Calculated properties

Calculations on the reaction SiH3(NSi2H6) → SiH2(NSi2H6)* + H* on clean (111) surface of copper (0.88 nm² cell, gas at 10 Pa) with transition-state theory on r2SCAN+rVV10 (remark: this method missed its lab check on sticking probabilities) yield an Arrhenius activation energy at 250 °C, relative to the adsorbed state of 0.00 eV, a log10(A / s⁻¹) for the reaction from the adsorbed state at 250 °C of 13.0, a log10 of the surface reaction rate constant relative to the adsorbed state, k in s⁻¹, T = 250 °C of 13.0, a log10 of the reverse rate constant in s⁻¹ at 250 °C of 8.1 and a log10 of the reaction probability at 250 °C of 0.0.

Calculations on the reaction [C4H10O3Si]H* + MoO2Cl2 → [C4H10O3Si]MoOCl2(OH)* at a full inhibitor layer of butyltrihydroxysilane (bound by Si(nBu)(OH)3 → SiC4H11O3* + ½ H2; 5.6 per nm²), less one molecule per cell, on clean TiN(100) surface (1.78 nm² cell, gas at 10 Pa) with transition-state theory on optB88-vdW//r2SCAN+rVV10 (remark: not checked against measurements; from a constrained structure, not a true saddle; the rate leaves out the wait in a deeper state, so may be far too fast; the top may be a constrained point on the way into the layer; with estimated vibrations) yield an Arrhenius activation energy at 400 °C, relative to the adsorbed state of 0.75 eV, a log10 of the surface reaction rate constant relative to the adsorbed state, k in s⁻¹, T = 400 °C of 9.2, a log10 of the reverse rate constant in s⁻¹ at 400 °C of 5.1 and a log10 of the gross forward rate per site in s⁻¹ at 400 °C, not corrected for the reverse reaction of 1.5.

With transition-state theory on rev-vdW-DF2//r2SCAN+rVV10, we obtain for the reaction O-H* + Hf(OtBu)4 → O-Hf(OtBu)3* + tBuOH (Hf(OtBu)4 = tetrakis(tert-butoxo)hafnium) at a full inhibitor layer of bis(dimethylamino)dimethylsilane (bound by SiMe2(NMe2)2 + H* → SiC4H12N* + C2H7N; 2.1 per nm²), less one molecule per cell, on OH-terminated amorphous SiO2 (4.1 OH nm⁻²) (1.45 nm² cell, gas at 10 Pa) (remark: not checked against measurements; crowded by its periodic images; one patch of a glass that a learned potential made; the reference layer relaxed to a lower form; the slab has a lower form; with estimated vibrations) an Arrhenius activation energy at 250 °C, relative to the adsorbed state of 0.62 eV and a log10 of the surface reaction rate constant relative to the adsorbed state, k in s⁻¹, T = 250 °C of 5.6.

With transition-state theory on r2SCAN+rVV10, we obtain for the reaction [CO2]H* + RuO4 → [CO2]ORuO2(OH)* at a full inhibitor layer of HCOOH (bound by HCOOH + NH2* → CHO2* + NH3; 4.3 per nm²), less one molecule per cell, on amorphous Si3N4 with 4.3 NH2 and 4.3 NH per nm² (1.16 nm² cell, gas at 10 Pa) (remark: not checked against measurements; its edge-sharing tetrahedra may be unusually reactive; one patch of a glass that a learned potential made; the slab has a lower form; with estimated vibrations) an Arrhenius activation energy at 250 °C, relative to the adsorbed state of 0.66 eV, a log10(A / s⁻¹) for the reaction from the adsorbed state at 250 °C of 11.9, a log10 of the surface reaction rate constant relative to the adsorbed state, k in s⁻¹, T = 250 °C of 5.5, a log10 of the reverse rate constant in s⁻¹ at 250 °C of -8.8 and a log10 of the reaction probability at 250 °C of -4.5.

Calculations on the reaction Hf(NMe2)4 → Hf(NMe2)3* + NMe2* (Hf(NMe2)4 = tetrakis(dimethylamido)hafnium) at a full inhibitor layer of aniline (bound by aniline → C6H6N* + ½ H2; 2.0 per nm²), less one molecule per cell, on clean (0001) surface of cobalt (1.47 nm² cell, gas at 10 Pa) with transition-state theory on rev-vdW-DF2//r2SCAN+rVV10 (remark: not checked against measurements; from a constrained structure, not a true saddle; the top may be a constrained point on the way into the layer; with estimated vibrations) yield an Arrhenius activation energy at 250 °C, relative to the adsorbed state of 0.13 eV, a log10 of the surface reaction rate constant relative to the adsorbed state, k in s⁻¹, T = 250 °C of 10.8, a log10 of the reverse rate constant in s⁻¹ at 250 °C of 8.7 and a log10 of the gross forward rate per site in s⁻¹ at 250 °C, not corrected for the reverse reaction of 3.9.

With transition-state theory on r2SCAN+rVV10, we obtain for the reaction C5H7O2* + H2 → Hacac + H* at a full inhibitor layer of acetylacetone (enol) (bound by Hacac + OH* → C5H7O2* + H2O; 2.8 per nm²) on wz-CoO(0001) with 5.7 bridging OH nm⁻², as a model of the native oxide on cobalt (1.40 nm² cell, gas at 10 Pa) (remark: this method missed its lab check on layers' densities and losses; a higher saddle may lie on the way) an Arrhenius activation energy at 250 °C, relative to the adsorbed state of 1.30 eV, a log10(A / s⁻¹) for the reaction from the adsorbed state at 250 °C of 11.7, a log10 of the surface reaction rate constant relative to the adsorbed state, k in s⁻¹, T = 250 °C of -0.9, a log10 of the reverse rate constant in s⁻¹ at 250 °C of 12.8 and a log10 of the reaction probability at 250 °C of -16.0.

Calculations on the reaction Ru(tmm)(CO)3 → Ru(tmm)(CO)2* + CO* (Ru(tmm)(CO)3 = tricarbonyl(trimethylenemethane)ruthenium) at a full inhibitor layer of methanethiol (bound by MeSH → CH3S* + ½ H2; 6.3 per nm²) on clean (0001) surface of ruthenium (1.57 nm² cell, gas at 10 Pa) with transition-state theory on rev-vdW-DF2//r2SCAN+rVV10 (remark: not checked against measurements; from a constrained structure, not a true saddle; the inhibitors move aside, over an unknown barrier; the top may be a constrained point on the way into the layer; with estimated vibrations) yield an Arrhenius activation energy at 250 °C, relative to the adsorbed state of 1.99 eV, a log10 of the surface reaction rate constant relative to the adsorbed state, k in s⁻¹, T = 250 °C of -6.4 and a log10 of the gross forward rate per site in s⁻¹ at 250 °C, not corrected for the reverse reaction of -18.0.

Calculations on the reaction O-H* + Si3H8 → O-SiH(SiH3)2* + H2 on amorphous Si2N2O surface terminated with 1.7 NH2, 3.4 OH and 3.4 NH groups per nm² (1.18 nm² cell, gas at 10 Pa) with transition-state theory on rev-vdW-DF2//r2SCAN+rVV10 (remark: this method missed its lab check on sticking probabilities; its edge-sharing tetrahedra may be unusually reactive; one patch of a glass that a learned potential made; the slab has a lower form) yield an Arrhenius activation energy at 250 °C, relative to the adsorbed state of 1.27 eV, a log10 of the surface reaction rate constant relative to the adsorbed state, k in s⁻¹, T = 250 °C of 0.2, a log10 of the reverse rate constant in s⁻¹ at 250 °C of -5.4 and a log10 of the reaction probability at 250 °C of -13.1.

With transition-state theory on rev-vdW-DF2//r2SCAN+rVV10, we obtain for the reaction [C6H6N]* + WF6 → F* + [C6H6N]WF5 at a full inhibitor layer of aniline (bound by aniline + OH* → C6H6N* + H2O; 4.5 per nm²) on OH-terminated amorphous Al2O3 (7.2 OH nm⁻²) (1.11 nm² cell, gas at 10 Pa) (remark: not checked against measurements; from a constrained structure, not a true saddle; one patch of a glass that a learned potential made; the slab has a lower form; the top may be a constrained point on the way into the layer; with estimated vibrations) an Arrhenius activation energy at 400 °C, relative to the adsorbed state of 1.90 eV, a log10 of the surface reaction rate constant relative to the adsorbed state, k in s⁻¹, T = 400 °C of -3.2 and a log10 of the reaction probability at 400 °C of -17.8.

With transition-state theory on rev-vdW-DF2//r2SCAN+rVV10, we obtain for the reaction O-H* + Hf(NMe2)4 → O-Hf(NMe2)3* + HNMe2 (Hf(NMe2)4 = tetrakis(dimethylamido)hafnium) at a full inhibitor layer of CF3COOH (bound by CF3COOH + OH* → C2O2F3* + H2O; 4.2 per nm²), less one molecule per cell, on OH-terminated amorphous HfO2 (6.7 OH nm⁻²) (1.19 nm² cell, gas at 10 Pa) (remark: not checked against measurements; from a constrained structure, not a true saddle; one patch of a glass that a learned potential made; with estimated vibrations) an Arrhenius activation energy at 250 °C, relative to the adsorbed state of 0.64 eV, a log10 of the surface reaction rate constant relative to the adsorbed state, k in s⁻¹, T = 250 °C of 3.7, a log10 of the reverse rate constant in s⁻¹ at 250 °C of 9.7 and a log10 of the reaction probability at 250 °C of -9.6.

With transition-state theory on rev-vdW-DF2//r2SCAN+rVV10, we obtain for the reaction AlEt3 → C6H14Al* + H* (by C-H scission; AlEt3 = triethylaluminium) on clean (110) surface of tungsten (1.13 nm² cell, gas at 10 Pa) (remark: this method missed its lab check on sticking probabilities; a lower path may exist; a lower, reacted state exists; with estimated vibrations) an Arrhenius activation energy at 250 °C, relative to the adsorbed state of 0.30 eV, a log10 of the surface reaction rate constant relative to the adsorbed state, k in s⁻¹, T = 250 °C of 9.8, a log10 of the reverse rate constant in s⁻¹ at 250 °C of 3.8 and a log10 of the reaction probability at 250 °C of 0.0.

Calculations on the reaction [C4H8O]H* + MoO2Cl2 → [C4H8O]MoO2Cl* + HCl at a full inhibitor layer of butanal (bound by butanal + H* → C4H9O*; 3.0 per nm²) on hydroxylated ZrO2(-111) in the monoclinic phase, with 4.5 bridging OH/nm² (1.33 nm² cell, gas at 10 Pa) with transition-state theory on ωB97M-V//r2SCAN+rVV10 (remark: not checked against measurements; with estimated vibrations) yield an Arrhenius activation energy at 400 °C, relative to the adsorbed state of 0.35 eV, a log10 of the surface reaction rate constant relative to the adsorbed state, k in s⁻¹, T = 400 °C of 10.6, a log10 of the reverse rate constant in s⁻¹ at 400 °C of 8.2 and a log10 of the reaction probability at 400 °C of 0.0.

Calculations on the reaction NMe3 → C3H8N* + H* (by C-H scission; NMe3 = trimethylamine) on clean (110) surface of molybdenum (1.12 nm² cell, gas at 10 Pa) with transition-state theory on r2SCAN+rVV10 (remark: this method missed its lab check on sticking probabilities) yield an Arrhenius activation energy at 250 °C, relative to the adsorbed state of 0.47 eV, a log10(A / s⁻¹) for the reaction from the adsorbed state at 250 °C of 12.5, a log10 of the surface reaction rate constant relative to the adsorbed state, k in s⁻¹, T = 250 °C of 8.0, a log10 of the reverse rate constant in s⁻¹ at 250 °C of -0.6 and a log10 of the reaction probability at 250 °C of 0.0.